Computed values

Q: What does PBE give for YNdO3 (yttrium neodymium oxide) (P3m1) (under 4 GPa)?
A: The atomic volume is 14.1 Å3/atom.